DFT results

LiBO2 (Cmc2_1), (110) face / r2SCAN meta-GGA / valence band maximum below the vacuum level 6.55 eV
Si6O9N2 (R-3c), (01-18) face / r2SCAN+rVV10 / valence band maximum below the vacuum level 6.05 eV
MgAl2Te4 (Amm2), (010) face / r2SCAN+rVV10 / valence band maximum below the vacuum level 4.18 eV
Pb4Zr3TiO12 (P21), (001) surface / r2SCAN meta-GGA / valence band maximum below the vacuum level 5.56 eV